Computed values

PBE+D3(BJ) gives a Ge-for-Si substitution in CO4Si in No. 20 (1 in 4) (remark: doubtful: it includes the strain energy of another functional's geometry) a substitution energy of 3.5 eV.
DFT-r2SCAN gives a Pt-for-Ru substitution in Bi2FeO6Ru in No. 146 (1 in 4) (remark: not the ground state; doubtful: it includes the strain energy of another functional's geometry) a substitution energy of 1.4 eV.
PET-OMAD-S (machine-learned potential) predicts that a Sn-for-Si substitution in orthorhombic platinum monosilicide in No. 62 (1 in 16) has a substitution energy of 0.8 eV.
DFT-PBEsol gives a Ga-for-Si substitution (site 1 of 7) in ordered Ge0.125Si0.875 in No. 160 (1 in 28) a substitution energy of 0.4 eV.
DFT-PBE gives Se substituting for Te (site 1 of 4) in Cd3HgTe4 in R3m (1 in 16) a substitution energy of -0.2 eV.
DFT-PBEsol gives a Cu-for-Li substitution (site 4 of 6) in Li11Mg in No. 187 (1 in 44) a substitution energy of 0.4 eV.
PET-OMat-S (machine-learned potential) predicts that a Cd-for-Al substitution in AlC2GeTi4 in No. 187 (under -1.2% of biaxial strain in the (0001) plane (on the ordered crystal's own axes), 1 in 4) has a substitution energy of 0.9 eV.
PET-OMat-S (machine-learned potential) gives a Si-for-In substitution in ordered Sc0.5In0.5N in No. 123 (1 in 8) a substitution energy of -1.1 eV.
DFT-PBE gives Ga substituting for Mg in MgMnTe2 in P-4m2 (1 in 8) a substitution energy of 1.6 eV.
MACE-MPA-0 (machine-learned potential) predicts that Cl substituting for Se in MnSe in C2/m (under +2% of biaxial strain in the (11-20) plane, 1 in 18) has a substitution energy of 0.0 eV.
DFT-PBEsol gives Zr substituting for Ti in HfTiGa2As2 in C2 (1 in 6) a substitution energy of -0.5 eV.
DFT (LDA) gives a Bi-for-Ta substitution in Se4SnTa in No. 164 (1 in 4) (remark: doubtful: it includes the strain energy of another functional's geometry) a substitution energy of 1.1 eV.
SevenNet-0+D3(BJ) (machine-learned potential) predicts that Sb substituting for Sn in TiSnSe4 in P3m1 (1 in 4) has a substitution energy of 0.6 eV.
PET-OMAD-S (machine-learned potential) predicts that Ge substituting for Al in Ti2AlN in P63/mmc (1 in 8) has a substitution energy of -0.3 eV.
PET-OMat-S+D3(BJ) (machine-learned potential) gives a Ti-for-Zr substitution (3-fold site) in N2WZr in No. 143 (1 in 9) a substitution energy of 0.1 eV.
DFT-PBEsol gives a Cl-for-S substitution (site 2 of 6) in Mg2Pb3S6Sn in No. 156 (1 in 18) (remark: doubtful: it includes the strain energy of another functional's geometry) a substitution energy of -0.2 eV.